r²SCAN predicts that tetragonal BaIrZn₂Ge (P4/mmm, no. 123) has an interband ε_2 at 3 eV of 17 and an interband ε_2 at 5 eV of 7.9. r²SCAN predicts that tetragonal CaPt₂SnSi (P4/nmm, no. 129) has an interband ε_2 at 3 eV of 5.8 and an interband ε_2 at 5 eV of 7.4.